Simulation summary

Zr5Si3S (#193) was studied in r²SCAN, where its ε″ (interband, 0.5 eV) equals 52, its ε″ (interband, 0.75 eV) equals 47, its ε″ (interband, 1 eV) equals 31, its ε″ (interband, 1.25 eV) equals 26, its ε″ (interband, 1.5 eV) equals 21 and its ε″ (interband, 2 eV) equals 20.
Ga2BiSbO8 (#65) was studied in r²SCAN, where its mean atomic volume equals 11.2 A^3/atom.